Calculated properties

With r²SCAN+rVV10, we obtain for the In_6 cluster on a 1T-PtSe2 monolayer (energetically preferred 3D or upright adsorption geometry) a shortest In-In distance within the cluster of 2.94 Å, a shortest distance to a surface Se atom of 2.80 Å, a net Bader charge on the cluster of 1.41 e, a net Hirshfeld spin moment on the cluster of 0.0 μB and an adhesion energy against the free cluster frozen in this shape (positive if bound) of 3.42 eV.